Boltzmann equation in r2SCAN+U, with Pd's mass set to 300 gives O8Pd3Zn2 (space group #12) (temperature: 300, mass of: Pd, mass: 300.0) a κl,avg (300 K, BTE, r2SCAN+U, mass of one element modified) of 15.02 W m⁻¹ K⁻¹, a κL along the highest-κL direction with one element's mass modified (BTE, r²SCAN+U, 300 K) of 20.93 W m⁻¹ K⁻¹, a lowest directional κL at 300 K (r2SCAN+U, phonon BTE, one element's mass altered) of 6.88 W m⁻¹ K⁻¹, a r²SCAN+U Boltzmann-transport phonon thermal conductivity anisotropy factor (maximum/minimum) at 300 K with one element's atomic mass altered of 3.04, a r2SCAN+U BTE mean phonon thermal conductivity κph at 300 K with no isotope disorder and the mass of one element substituted of 15.49 W m⁻¹ K⁻¹ and a r2SCAN+U BTE mode-averaged phonon linewidth normalized by frequency at 300 K with mass substitution on one element of 1.48 %.
Boltzmann equation in r2SCAN+U, with Mg's mass set to 54.9 gives Mg3O6W (space group #148) (temperature: 300, grain: 20, mass of: Mg, mass: 54.9) a κl,avg (300 K, BTE, r2SCAN+U, mass of one element modified) of 3.17 W m⁻¹ K⁻¹, a κL along the highest-κL direction with one element's mass modified (BTE, r²SCAN+U, 300 K) of 3.30 W m⁻¹ K⁻¹, a lowest directional κL at 300 K (r2SCAN+U, phonon BTE, one element's mass altered) of 2.90 W m⁻¹ K⁻¹, a r²SCAN+U Boltzmann-transport phonon thermal conductivity anisotropy factor (maximum/minimum) at 300 K with one element's atomic mass altered of 1.14, a r2SCAN+U BTE mean phonon thermal conductivity κph at 300 K with no isotope disorder and the mass of one element substituted of 3.18 W m⁻¹ K⁻¹ and a r2SCAN+U BTE mode-averaged phonon linewidth normalized by frequency at 300 K with mass substitution on one element of 4.13 %.
Boltzmann equation in r2SCAN+U, with V's mass set to 24.3 predicts that OV (space group #59) (temperature: 300, grain: 20, mass of: V, mass: 24.3) (remark: without scattering by spins) has a κl,avg (300 K, BTE, r2SCAN+U, mass of one element modified) of 109.40 W m⁻¹ K⁻¹, a κL along the highest-κL direction with one element's mass modified (BTE, r²SCAN+U, 300 K) of 131.68 W m⁻¹ K⁻¹, a lowest directional κL at 300 K (r2SCAN+U, phonon BTE, one element's mass altered) of 92.72 W m⁻¹ K⁻¹, a r²SCAN+U Boltzmann-transport phonon thermal conductivity anisotropy factor (maximum/minimum) at 300 K with one element's atomic mass altered of 1.42, a r2SCAN+U BTE mean phonon thermal conductivity κph at 300 K with no isotope disorder and the mass of one element substituted of 109.79 W m⁻¹ K⁻¹ and a κL along a at 300 K (r2SCAN+U BTE, one element's mass changed) of 131.68 W m⁻¹ K⁻¹.
Boltzmann equation in r2SCAN+U, with Ni's mass set to 184 gives inverse spinel Fe2NiO4 (space group #74) (temperature: 300, mass of: Ni, mass: 184.0) (remark: without scattering by spins) a κl,avg (300 K, BTE, r2SCAN+U, mass of one element modified) of 20.87 W m⁻¹ K⁻¹, a κL along the highest-κL direction with one element's mass modified (BTE, r²SCAN+U, 300 K) of 21.60 W m⁻¹ K⁻¹, a lowest directional κL at 300 K (r2SCAN+U, phonon BTE, one element's mass altered) of 20.06 W m⁻¹ K⁻¹, a r²SCAN+U Boltzmann-transport phonon thermal conductivity anisotropy factor (maximum/minimum) at 300 K with one element's atomic mass altered of 1.08, a r2SCAN+U BTE mean phonon thermal conductivity κph at 300 K with no isotope disorder and the mass of one element substituted of 21.47 W m⁻¹ K⁻¹ and a κL along a at 300 K (r2SCAN+U BTE, one element's mass changed) of 20.94 W m⁻¹ K⁻¹.
Boltzmann equation in r2SCAN+U, with I's mass set to 260 predicts that Cu6GdIO8 (space group #225) (temperature: 300, mass of: I, mass: 260.0) (remark: without scattering by electrons or spins; metallic, and in good metals electrons carry most of the heat; the lattice part leaves out scattering by electrons, so may be too high) has a κl,avg (300 K, BTE, r2SCAN+U, mass of one element modified) of 9.44 W m⁻¹ K⁻¹, a κL along the highest-κL direction with one element's mass modified (BTE, r²SCAN+U, 300 K) of 9.44 W m⁻¹ K⁻¹, a lowest directional κL at 300 K (r2SCAN+U, phonon BTE, one element's mass altered) of 9.44 W m⁻¹ K⁻¹, a r²SCAN+U Boltzmann-transport phonon thermal conductivity anisotropy factor (maximum/minimum) at 300 K with one element's atomic mass altered of 1.00, a r2SCAN+U BTE mean phonon thermal conductivity κph at 300 K with no isotope disorder and the mass of one element substituted of 9.60 W m⁻¹ K⁻¹ and a κL along a at 300 K (r2SCAN+U BTE, one element's mass changed) of 9.44 W m⁻¹ K⁻¹.
Boltzmann equation in r2SCAN+U, with Y's mass set to 157.2 gives Gd3O16V4Y (space group #21) (temperature: 300, grain: 20, mass of: Y, mass: 157.2) (remark: without scattering by spins) a κl,avg (300 K, BTE, r2SCAN+U, mass of one element modified) of 6.88 W m⁻¹ K⁻¹, a κL along the highest-κL direction with one element's mass modified (BTE, r²SCAN+U, 300 K) of 7.58 W m⁻¹ K⁻¹, a lowest directional κL at 300 K (r2SCAN+U, phonon BTE, one element's mass altered) of 6.42 W m⁻¹ K⁻¹, a r²SCAN+U Boltzmann-transport phonon thermal conductivity anisotropy factor (maximum/minimum) at 300 K with one element's atomic mass altered of 1.18, a r2SCAN+U BTE mean phonon thermal conductivity κph at 300 K with no isotope disorder and the mass of one element substituted of 6.90 W m⁻¹ K⁻¹ and a κL along a at 300 K (r2SCAN+U BTE, one element's mass changed) of 7.58 W m⁻¹ K⁻¹.
Boltzmann equation in r2SCAN+U, with La's mass set to 209 gives GaLaMnO5 (space group #55) (temperature: 300, mass of: La, mass: 209.0) (remark: without scattering by spins) a κl,avg (300 K, BTE, r2SCAN+U, mass of one element modified) of 12.10 W m⁻¹ K⁻¹, a κL along the highest-κL direction with one element's mass modified (BTE, r²SCAN+U, 300 K) of 12.37 W m⁻¹ K⁻¹, a lowest directional κL at 300 K (r2SCAN+U, phonon BTE, one element's mass altered) of 11.70 W m⁻¹ K⁻¹, a r²SCAN+U Boltzmann-transport phonon thermal conductivity anisotropy factor (maximum/minimum) at 300 K with one element's atomic mass altered of 1.06, a r2SCAN+U BTE mean phonon thermal conductivity κph at 300 K with no isotope disorder and the mass of one element substituted of 12.19 W m⁻¹ K⁻¹ and a κL along a at 300 K (r2SCAN+U BTE, one element's mass changed) of 11.70 W m⁻¹ K⁻¹.
Boltzmann equation in r2SCAN+U, with Mg's mass set to 87.6 predicts that Ba2CoF14MgV2 (space group #15) (temperature: 300, mass of: Mg, mass: 87.6) (remark: without scattering by spins) has a κl,avg (300 K, BTE, r2SCAN+U, mass of one element modified) of 0.98 W m⁻¹ K⁻¹, a κL along the highest-κL direction with one element's mass modified (BTE, r²SCAN+U, 300 K) of 1.15 W m⁻¹ K⁻¹, a lowest directional κL at 300 K (r2SCAN+U, phonon BTE, one element's mass altered) of 0.73 W m⁻¹ K⁻¹, a r²SCAN+U Boltzmann-transport phonon thermal conductivity anisotropy factor (maximum/minimum) at 300 K with one element's atomic mass altered of 1.59, a r2SCAN+U BTE mean phonon thermal conductivity κph at 300 K with no isotope disorder and the mass of one element substituted of 0.98 W m⁻¹ K⁻¹ and a κL along a at 300 K (r2SCAN+U BTE, one element's mass changed) of 0.73 W m⁻¹ K⁻¹.
Boltzmann equation in r2SCAN+U, with Cr's mass set to 69.7 predicts that 3R-CrCuO2 (temperature: 300, grain: 20, mass of: Cr, mass: 69.7) (remark: without scattering by spins) has a κl,avg (300 K, BTE, r2SCAN+U, mass of one element modified) of 65.26 W m⁻¹ K⁻¹, a κL along the highest-κL direction with one element's mass modified (BTE, r²SCAN+U, 300 K) of 73.30 W m⁻¹ K⁻¹, a lowest directional κL at 300 K (r2SCAN+U, phonon BTE, one element's mass altered) of 61.24 W m⁻¹ K⁻¹, a r²SCAN+U Boltzmann-transport phonon thermal conductivity anisotropy factor (maximum/minimum) at 300 K with one element's atomic mass altered of 1.20, a r2SCAN+U BTE mean phonon thermal conductivity κph at 300 K with no isotope disorder and the mass of one element substituted of 67.16 W m⁻¹ K⁻¹ and a κL along a at 300 K (r2SCAN+U BTE, one element's mass changed) of 61.24 W m⁻¹ K⁻¹.
Boltzmann equation in r2SCAN+U, with Cr's mass set to 192 gives Sr3ScCrO6 (space group R-3c) (temperature: 300, mass of: Cr, mass: 192.0) (remark: without scattering by spins) a κl,avg (300 K, BTE, r2SCAN+U, mass of one element modified) of 6.80 W m⁻¹ K⁻¹, a κL along the highest-κL direction with one element's mass modified (BTE, r²SCAN+U, 300 K) of 9.63 W m⁻¹ K⁻¹, a lowest directional κL at 300 K (r2SCAN+U, phonon BTE, one element's mass altered) of 5.38 W m⁻¹ K⁻¹, a r²SCAN+U Boltzmann-transport phonon thermal conductivity anisotropy factor (maximum/minimum) at 300 K with one element's atomic mass altered of 1.79, a r2SCAN+U BTE mean phonon thermal conductivity κph at 300 K with no isotope disorder and the mass of one element substituted of 6.83 W m⁻¹ K⁻¹ and a κL along a at 300 K (r2SCAN+U BTE, one element's mass changed) of 5.38 W m⁻¹ K⁻¹.
Boltzmann equation in r2SCAN+U, with As's mass set to 50.9 gives CoAs2O6 (space group P-31m) (temperature: 300, grain: 50, mass of: As, mass: 50.9) (remark: without scattering by spins) a κl,avg (300 K, BTE, r2SCAN+U, mass of one element modified) of 19.91 W m⁻¹ K⁻¹, a κL along the highest-κL direction with one element's mass modified (BTE, r²SCAN+U, 300 K) of 23.71 W m⁻¹ K⁻¹, a lowest directional κL at 300 K (r2SCAN+U, phonon BTE, one element's mass altered) of 12.30 W m⁻¹ K⁻¹, a r²SCAN+U Boltzmann-transport phonon thermal conductivity anisotropy factor (maximum/minimum) at 300 K with one element's atomic mass altered of 1.93, a r2SCAN+U BTE mean phonon thermal conductivity κph at 300 K with no isotope disorder and the mass of one element substituted of 19.94 W m⁻¹ K⁻¹ and a κL along a at 300 K (r2SCAN+U BTE, one element's mass changed) of 23.71 W m⁻¹ K⁻¹.
Boltzmann equation in r2SCAN+U, with P's mass set to 74.9 predicts that antipovite (Cu5O10P2) (temperature: 300, mass of: P, mass: 74.9) (remark: without scattering by spins) has a κl,avg (300 K, BTE, r2SCAN+U, mass of one element modified) of 1.72 W m⁻¹ K⁻¹, a κL along the highest-κL direction with one element's mass modified (BTE, r²SCAN+U, 300 K) of 2.31 W m⁻¹ K⁻¹, a lowest directional κL at 300 K (r2SCAN+U, phonon BTE, one element's mass altered) of 1.05 W m⁻¹ K⁻¹, a r²SCAN+U Boltzmann-transport phonon thermal conductivity anisotropy factor (maximum/minimum) at 300 K with one element's atomic mass altered of 2.19, a r2SCAN+U BTE mean phonon thermal conductivity κph at 300 K with no isotope disorder and the mass of one element substituted of 1.73 W m⁻¹ K⁻¹ and a κL along a at 300 K (r2SCAN+U BTE, one element's mass changed) of 1.92 W m⁻¹ K⁻¹.
Boltzmann equation in r2SCAN+U, with Y's mass set to 22.2 predicts that Mn2O7Y2 (space group #227) (temperature: 300, mass of: Y, mass: 22.2) (remark: without scattering by spins) has a κl,avg (300 K, BTE, r2SCAN+U, mass of one element modified) of 9.27 W m⁻¹ K⁻¹, a κL along the highest-κL direction with one element's mass modified (BTE, r²SCAN+U, 300 K) of 9.27 W m⁻¹ K⁻¹, a lowest directional κL at 300 K (r2SCAN+U, phonon BTE, one element's mass altered) of 9.27 W m⁻¹ K⁻¹, a r²SCAN+U Boltzmann-transport phonon thermal conductivity anisotropy factor (maximum/minimum) at 300 K with one element's atomic mass altered of 1.00, a r2SCAN+U BTE mean phonon thermal conductivity κph at 300 K with no isotope disorder and the mass of one element substituted of 9.28 W m⁻¹ K⁻¹ and a κL along a at 300 K (r2SCAN+U BTE, one element's mass changed) of 9.27 W m⁻¹ K⁻¹.
Boltzmann equation in r2SCAN+U, with O's mass set to 32 predicts that MnO6Pd3 (space group #65) (temperature: 300, mass of: O, mass: 32.0) (remark: without scattering by spins) has a κl,avg (300 K, BTE, r2SCAN+U, mass of one element modified) of 17.94 W m⁻¹ K⁻¹, a κL along the highest-κL direction with one element's mass modified (BTE, r²SCAN+U, 300 K) of 22.88 W m⁻¹ K⁻¹, a lowest directional κL at 300 K (r2SCAN+U, phonon BTE, one element's mass altered) of 13.48 W m⁻¹ K⁻¹, a r²SCAN+U Boltzmann-transport phonon thermal conductivity anisotropy factor (maximum/minimum) at 300 K with one element's atomic mass altered of 1.70, a r2SCAN+U BTE mean phonon thermal conductivity κph at 300 K with no isotope disorder and the mass of one element substituted of 18.26 W m⁻¹ K⁻¹ and a κL along a at 300 K (r2SCAN+U BTE, one element's mass changed) of 17.46 W m⁻¹ K⁻¹.
Boltzmann equation in r2SCAN+U+rVV10, with V's mass set to 24.3 predicts that Cl6Mg2V (space group #12) (temperature: 300, mass of: V, mass: 24.3) (remark: without scattering by spins) has a κl,avg (300 K, BTE, r2SCAN+U, mass of one element modified) of 7.95 W m⁻¹ K⁻¹, a κL along the highest-κL direction with one element's mass modified (BTE, r²SCAN+U, 300 K) of 11.61 W m⁻¹ K⁻¹, a lowest directional κL at 300 K (r2SCAN+U, phonon BTE, one element's mass altered) of 1.28 W m⁻¹ K⁻¹, a r2SCAN+U BTE mean phonon thermal conductivity κph at 300 K with no isotope disorder and the mass of one element substituted of 8.12 W m⁻¹ K⁻¹, a κL along a at 300 K (r2SCAN+U BTE, one element's mass changed) of 5.60 W m⁻¹ K⁻¹ and a b-axis κL at 300 K (r2SCAN+U, phonon BTE, one element's mass altered) of 11.61 W m⁻¹ K⁻¹.
Boltzmann equation in r2SCAN+U, with Mg's mass set to 137 predicts that MgNi4O8 (space group R-3m) (temperature: 300, mass of: Mg, mass: 137.0) (remark: without scattering by spins) has a κl,avg (300 K, BTE, r2SCAN+U, mass of one element modified) of 19.34 W m⁻¹ K⁻¹, a κL along the highest-κL direction with one element's mass modified (BTE, r²SCAN+U, 300 K) of 24.93 W m⁻¹ K⁻¹, a lowest directional κL at 300 K (r2SCAN+U, phonon BTE, one element's mass altered) of 8.16 W m⁻¹ K⁻¹, a r²SCAN+U Boltzmann-transport phonon thermal conductivity anisotropy factor (maximum/minimum) at 300 K with one element's atomic mass altered of 3.06, a r2SCAN+U BTE mean phonon thermal conductivity κph at 300 K with no isotope disorder and the mass of one element substituted of 20.63 W m⁻¹ K⁻¹ and a κL along a at 300 K (r2SCAN+U BTE, one element's mass changed) of 24.93 W m⁻¹ K⁻¹.
Boltzmann equation in r2SCAN+U, with Li's mass set to 1.5 gives Li4Mn3O8 (space group R-3m) (temperature: 300, mass of: Li, mass: 1.5) (remark: without scattering by spins) a κl,avg (300 K, BTE, r2SCAN+U, mass of one element modified) of 27.36 W m⁻¹ K⁻¹, a κL along the highest-κL direction with one element's mass modified (BTE, r²SCAN+U, 300 K) of 34.61 W m⁻¹ K⁻¹, a lowest directional κL at 300 K (r2SCAN+U, phonon BTE, one element's mass altered) of 12.85 W m⁻¹ K⁻¹, a r²SCAN+U Boltzmann-transport phonon thermal conductivity anisotropy factor (maximum/minimum) at 300 K with one element's atomic mass altered of 2.69, a r2SCAN+U BTE mean phonon thermal conductivity κph at 300 K with no isotope disorder and the mass of one element substituted of 27.40 W m⁻¹ K⁻¹ and a κL along a at 300 K (r2SCAN+U BTE, one element's mass changed) of 34.61 W m⁻¹ K⁻¹.
Boltzmann equation in r2SCAN+U, with Ba's mass set to 28 gives BaHo2NiO5 (space group Immm) (temperature: 300, mass of: Ba, mass: 28.0) (remark: without scattering by spins) a κl,avg (300 K, BTE, r2SCAN+U, mass of one element modified) of 3.79 W m⁻¹ K⁻¹, a κL along the highest-κL direction with one element's mass modified (BTE, r²SCAN+U, 300 K) of 4.44 W m⁻¹ K⁻¹, a lowest directional κL at 300 K (r2SCAN+U, phonon BTE, one element's mass altered) of 3.41 W m⁻¹ K⁻¹, a r²SCAN+U Boltzmann-transport phonon thermal conductivity anisotropy factor (maximum/minimum) at 300 K with one element's atomic mass altered of 1.30, a r2SCAN+U BTE mean phonon thermal conductivity κph at 300 K with no isotope disorder and the mass of one element substituted of 3.80 W m⁻¹ K⁻¹ and a κL along a at 300 K (r2SCAN+U BTE, one element's mass changed) of 4.44 W m⁻¹ K⁻¹.
Boltzmann equation in r2SCAN+U, with Li's mass set to 100 gives Li2VF6 (space group P42/mnm) (temperature: 300, mass of: Li, mass: 100.0) (remark: without scattering by spins) a κl,avg (300 K, BTE, r2SCAN+U, mass of one element modified) of 1.47 W m⁻¹ K⁻¹, a κL along the highest-κL direction with one element's mass modified (BTE, r²SCAN+U, 300 K) of 1.56 W m⁻¹ K⁻¹, a lowest directional κL at 300 K (r2SCAN+U, phonon BTE, one element's mass altered) of 1.28 W m⁻¹ K⁻¹, a r²SCAN+U Boltzmann-transport phonon thermal conductivity anisotropy factor (maximum/minimum) at 300 K with one element's atomic mass altered of 1.22, a r2SCAN+U BTE mean phonon thermal conductivity κph at 300 K with no isotope disorder and the mass of one element substituted of 1.48 W m⁻¹ K⁻¹ and a κL along a at 300 K (r2SCAN+U BTE, one element's mass changed) of 1.56 W m⁻¹ K⁻¹.
Boltzmann equation in r2SCAN+U, with As's mass set to 28.1 gives popovite (As2Cu5O10) (temperature: 300, mass of: As, mass: 28.1) (remark: without scattering by spins) a κl,avg (300 K, BTE, r2SCAN+U, mass of one element modified) of 2.82 W m⁻¹ K⁻¹, a κL along the highest-κL direction with one element's mass modified (BTE, r²SCAN+U, 300 K) of 4.29 W m⁻¹ K⁻¹, a lowest directional κL at 300 K (r2SCAN+U, phonon BTE, one element's mass altered) of 1.53 W m⁻¹ K⁻¹, a r²SCAN+U Boltzmann-transport phonon thermal conductivity anisotropy factor (maximum/minimum) at 300 K with one element's atomic mass altered of 2.79, a r2SCAN+U BTE mean phonon thermal conductivity κph at 300 K with no isotope disorder and the mass of one element substituted of 2.82 W m⁻¹ K⁻¹ and a κL along a at 300 K (r2SCAN+U BTE, one element's mass changed) of 3.64 W m⁻¹ K⁻¹.
Boltzmann equation in r2SCAN+U, with Mg's mass set to 63.5 predicts that CuMg2O8V2 (space group #14) (temperature: 300, mass of: Mg, mass: 63.5) (remark: without scattering by spins) has a κl,avg (300 K, BTE, r2SCAN+U, mass of one element modified) of 6.09 W m⁻¹ K⁻¹, a κL along the highest-κL direction with one element's mass modified (BTE, r²SCAN+U, 300 K) of 6.63 W m⁻¹ K⁻¹, a lowest directional κL at 300 K (r2SCAN+U, phonon BTE, one element's mass altered) of 5.07 W m⁻¹ K⁻¹, a r²SCAN+U Boltzmann-transport phonon thermal conductivity anisotropy factor (maximum/minimum) at 300 K with one element's atomic mass altered of 1.31, a r2SCAN+U BTE mean phonon thermal conductivity κph at 300 K with no isotope disorder and the mass of one element substituted of 6.14 W m⁻¹ K⁻¹ and a κL along a at 300 K (r2SCAN+U BTE, one element's mass changed) of 6.51 W m⁻¹ K⁻¹.
Boltzmann equation in r2SCAN+U, with Na's mass set to 7 gives Na2Ni3O5 (space group #2) (temperature: 300, mass of: Na, mass: 7.0) (remark: without scattering by spins) a κl,avg (300 K, BTE, r2SCAN+U, mass of one element modified) of 9.64 W m⁻¹ K⁻¹, a κL along the highest-κL direction with one element's mass modified (BTE, r²SCAN+U, 300 K) of 12.31 W m⁻¹ K⁻¹, a lowest directional κL at 300 K (r2SCAN+U, phonon BTE, one element's mass altered) of 7.15 W m⁻¹ K⁻¹, a r²SCAN+U Boltzmann-transport phonon thermal conductivity anisotropy factor (maximum/minimum) at 300 K with one element's atomic mass altered of 1.72, a r2SCAN+U BTE mean phonon thermal conductivity κph at 300 K with no isotope disorder and the mass of one element substituted of 9.78 W m⁻¹ K⁻¹ and a κL along a at 300 K (r2SCAN+U BTE, one element's mass changed) of 11.70 W m⁻¹ K⁻¹.
Boltzmann equation in r2SCAN+U, with Sb's mass set to 209 predicts that NiMnSb2O6 (space group C2/c) (temperature: 300, mass of: Sb, mass: 209.0) (remark: without scattering by spins) has a κl,avg (300 K, BTE, r2SCAN+U, mass of one element modified) of 4.38 W m⁻¹ K⁻¹, a κL along the highest-κL direction with one element's mass modified (BTE, r²SCAN+U, 300 K) of 5.37 W m⁻¹ K⁻¹, a lowest directional κL at 300 K (r2SCAN+U, phonon BTE, one element's mass altered) of 3.83 W m⁻¹ K⁻¹, a r²SCAN+U Boltzmann-transport phonon thermal conductivity anisotropy factor (maximum/minimum) at 300 K with one element's atomic mass altered of 1.40, a r2SCAN+U BTE mean phonon thermal conductivity κph at 300 K with no isotope disorder and the mass of one element substituted of 4.40 W m⁻¹ K⁻¹ and a κL along a at 300 K (r2SCAN+U BTE, one element's mass changed) of 4.22 W m⁻¹ K⁻¹.
Boltzmann equation in r2SCAN+U, with V's mass set to 69.7 gives Ga4O9V2 (space group #165) (temperature: 300, mass of: V, mass: 69.7) (remark: without scattering by spins) a κl,avg (300 K, BTE, r2SCAN+U, mass of one element modified) of 6.23 W m⁻¹ K⁻¹, a κL along the highest-κL direction with one element's mass modified (BTE, r²SCAN+U, 300 K) of 8.59 W m⁻¹ K⁻¹, a lowest directional κL at 300 K (r2SCAN+U, phonon BTE, one element's mass altered) of 5.04 W m⁻¹ K⁻¹, a r²SCAN+U Boltzmann-transport phonon thermal conductivity anisotropy factor (maximum/minimum) at 300 K with one element's atomic mass altered of 1.70, a r2SCAN+U BTE mean phonon thermal conductivity κph at 300 K with no isotope disorder and the mass of one element substituted of 6.30 W m⁻¹ K⁻¹ and a κL along a at 300 K (r2SCAN+U BTE, one element's mass changed) of 5.04 W m⁻¹ K⁻¹.
Boltzmann equation in r2SCAN+U, with Ti's mass set to 178.5 predicts that O4TiV2 (space group #227) (temperature: 300, mass of: Ti, mass: 178.5) (remark: without scattering by spins) has a κl,avg (300 K, BTE, r2SCAN+U, mass of one element modified) of 26.37 W m⁻¹ K⁻¹, a κL along the highest-κL direction with one element's mass modified (BTE, r²SCAN+U, 300 K) of 26.37 W m⁻¹ K⁻¹, a lowest directional κL at 300 K (r2SCAN+U, phonon BTE, one element's mass altered) of 26.37 W m⁻¹ K⁻¹, a r²SCAN+U Boltzmann-transport phonon thermal conductivity anisotropy factor (maximum/minimum) at 300 K with one element's atomic mass altered of 1.00, a r2SCAN+U BTE mean phonon thermal conductivity κph at 300 K with no isotope disorder and the mass of one element substituted of 27.08 W m⁻¹ K⁻¹ and a κL along a at 300 K (r2SCAN+U BTE, one element's mass changed) of 26.37 W m⁻¹ K⁻¹.
Boltzmann equation in r2SCAN+U, with Mg's mass set to 89 gives MgMo2O4 (space group #227) (temperature: 300, mass of: Mg, mass: 89.0) (remark: without scattering by spins) a κl,avg (300 K, BTE, r2SCAN+U, mass of one element modified) of 27.24 W m⁻¹ K⁻¹, a κL along the highest-κL direction with one element's mass modified (BTE, r²SCAN+U, 300 K) of 27.24 W m⁻¹ K⁻¹, a lowest directional κL at 300 K (r2SCAN+U, phonon BTE, one element's mass altered) of 27.24 W m⁻¹ K⁻¹, a r²SCAN+U Boltzmann-transport phonon thermal conductivity anisotropy factor (maximum/minimum) at 300 K with one element's atomic mass altered of 1.00, a r2SCAN+U BTE mean phonon thermal conductivity κph at 300 K with no isotope disorder and the mass of one element substituted of 29.67 W m⁻¹ K⁻¹ and a κL along a at 300 K (r2SCAN+U BTE, one element's mass changed) of 27.24 W m⁻¹ K⁻¹.